optB88-vdW//rev-vdW-DF2 predicts that SiH3F adsorbed on the Mo(111) surface (remark: the same calculation in rev-vdW-DF2 missed its lab check on binding energies; some starts fell apart, so it may be short-lived) has a harmonic free energy of adsorption at 10 Pa (200 °C) of -0.28 eV, a harmonic free energy of adsorption at 10 Pa (300 °C) of -0.03 eV and a harmonic free energy of adsorption at 10 Pa (400 °C) of 0.21 eV.

optB88-vdW//rev-vdW-DF2 gives SiCl2 adsorbed on Si-terminated CoSi2(111) (remark: the same calculation in rev-vdW-DF2 missed its lab check on binding energies) a harmonic free energy of adsorption at 10 Pa (200 °C) of -0.87 eV, a harmonic free energy of adsorption at 10 Pa (300 °C) of -0.61 eV and a harmonic free energy of adsorption at 10 Pa (400 °C) of -0.36 eV.

rev-vdW-DF2 predicts that Mo((CH3)3CN)2(N(CH3)2)2 adsorbed on Si-terminated tetragonal MoSi2(112) (remark: this method missed its lab check on binding energies) has a harmonic free energy of adsorption at 10 Pa (200 °C) of -1.15 eV, a harmonic free energy of adsorption at 10 Pa (300 °C) of -0.76 eV and a harmonic free energy of adsorption at 10 Pa (400 °C) of -0.38 eV.

optB88-vdW//rev-vdW-DF2 gives AlH2(1,1,1,5,5,5-hexafluoro-2,4-pentanedionate) on the Rh(111) surface (hfac: hexafluoroacetylacetonate) (remark: the same calculation in rev-vdW-DF2 missed its lab check on binding energies; some starts fell apart, so it may be short-lived) a harmonic free energy of adsorption at 10 Pa (200 °C) of -1.49 eV, a harmonic free energy of adsorption at 10 Pa (300 °C) of -1.17 eV and a harmonic free energy of adsorption at 10 Pa (400 °C) of -0.86 eV.

RPBE//rev-vdW-DF2 gives H2 adsorbed on the Ru(10-11) surface (remark: the same calculation in rev-vdW-DF2 missed its lab check on binding energies; some starts fell apart, so it may be short-lived) a harmonic free energy of adsorption at 10 Pa (200 °C) of 0.61 eV, a harmonic free energy of adsorption at 10 Pa (300 °C) of 0.80 eV and a harmonic free energy of adsorption at 10 Pa (400 °C) of 0.99 eV.

rev-vdW-DF2 gives SiF2 adsorbed on Ir(111) (remark: this method missed its lab check on binding energies) a harmonic free energy of adsorption at 10 Pa (200 °C) of -1.85 eV, a harmonic free energy of adsorption at 10 Pa (300 °C) of -1.60 eV and a harmonic free energy of adsorption at 10 Pa (400 °C) of -1.34 eV.

r2SCAN+rVV10//rev-vdW-DF2 gives the surface species AlH2(Me-amd) on aluminum/cobalt-terminated CoAl(110) (Me-amd: N,N'-dimethylacetamidinate) (remark: the same calculation in rev-vdW-DF2 missed its lab check on binding energies; the slab's lower magnetic state isn't used) a harmonic free energy of adsorption at 10 Pa (200 °C) of -2.90 eV, a harmonic free energy of adsorption at 10 Pa (300 °C) of -2.63 eV and a harmonic free energy of adsorption at 10 Pa (400 °C) of -2.36 eV.

rev-vdW-DF2 predicts that the SiF3CH3 adsorbate on (021)-oriented C49 TiSi2 terminated by its Si plane (lattice constants a < c < b) (remark: this method missed its lab check on binding energies) has a harmonic free energy of adsorption at 10 Pa (200 °C) of 0.85 eV, a harmonic free energy of adsorption at 10 Pa (300 °C) of 1.07 eV and a harmonic free energy of adsorption at 10 Pa (400 °C) of 1.29 eV.